PBEsol ΔSCF on r²SCAN geometries predicts that the Vac_Sc–Vac_O pair in bixbyite scandia (charge -3, on the Sc site with 6 O at 2.12 Å, atom: O with 3 Sc at 1.97 to 2.08 Å, 2.4 Å from the defect) (remark: such values missed their lab check) has a core-level O 1s binding-energy shift (relative to the perfect crystal) of -1.34 eV.
PBEsol ΔSCF on r²SCAN geometries predicts that an O atom (bonded to 3 Hf at 2.01 to 2.15 Å; 2.7 Å from the defect's centre; 4.3 Å into the monoclinic HfO2(010) from the electrode's outer plane) at N on O's site (2.1 Å into the monoclinic HfO2(010) from the electrode's outer plane) in a stack of TiN(001)/m-HfO2(010)/TiN(001) (+3.7 O/nm²) (remark: atoms' shifts narrowly missed their lab check; one small model of the interface) has a core-level O 1s binding-energy shift (relative to the same atom without the defect) of -0.16 eV, an initial-state part of the O 1s shift (relative to the same atom without the defect) of -0.08 eV and a final-state (screening) part of the O 1s shift (relative to the same atom without the defect) of -0.08 eV.